Simulation summary

1. boron trioxide-II: derived from r2SCAN and from diffusion Monte Carlo on cohesion (with LDA's fixed nodes) cohesive energy per unit volume from diffusion Monte Carlo 0.898 eV/Å³
2. Mg$_{3}$ZrB$_{6}$O$_{14}$ in Cm, No. 8: derived from r2SCAN and from diffusion Monte Carlo on cohesion (with LDA's fixed nodes) cohesive energy per unit volume from diffusion Monte Carlo 0.792 eV/Å³